Computed values

We ran TASK on a (101)-cut slab of CaCoSb2 (thickness ≈ 8 Å, indices referred to the ordered cell) and found that its theoretical E_gap is 0.00 eV. We ran GGA-PBEsol on the (010) surface of Co2Hf3Ge4 [C2/m] (4.0 Å film) and found that its average nearest-neighbor distance ⟨dNN⟩ is 2.424 Å, its slab thickness d between the centres of the outermost atoms is 2.554 Å and its smallest interatomic separation is 2.325 Å.